Computed values

formula	symmetry	system	theory	result
Ag3Al5	Cm, no. 8	+1% equibiaxial strain in (001)	LDA	electronic density of states near the Fermi level (within about 0.2 eV) 0.277 states/eV per atom
MnAg8Cu2	C2/m, no. 12	-	r2SCAN	electronic density of states near the Fermi level (within about 0.4 eV) 0.292 states/eV per atom; near-EF spin polarization -9.30 %; largest single-site spin moment (m_max) 4.413 μB
CaSnCl6	P312, no. 149	-	mTASK	CBM effective mass 1.37 m₀
MgZnSe2	R3m, no. 160	+2.4% biaxial strain parallel to (10-10), zero out-of-plane strain	r2SCAN	computed energy gap 2.0 eV